Computed values

formula	method	remark	result
NiAl(110) on a cubic C(110) substrate	r2SCAN+rVV10 with HSE06 band edges	this method failed a lab check: a barrier's change between two metals on one substrate	electron Schottky barrier 3.99 eV; hole Schottky barrier 1.32 eV
CuPd(110) on a CaF₂(110) substrate	r2SCAN+rVV10 with HSE06 band edges	-	electron Schottky barrier 4.82 eV
amorphous Ga2Zn2O5 on 4H-SiC	r2SCAN with hybrid band edges	a learned potential made the glass; this method failed a lab check: barrier for electrons	electron tunneling barrier -1.129 eV
WC(112̄0) on a PtS(101) substrate	r2SCAN+rVV10 with HSE06 band edges	this method failed a lab check: a barrier's change between two metals on one substrate	electron Schottky barrier 0.68 eV; hole Schottky barrier 0.89 eV